Simulation summary

[MACE-MPA-0 (machine-learned potential)] Lu2AsBi (space group R-3m): lowest optical phonon at the zone centre (negative if imaginary) = 84.79 cm⁻¹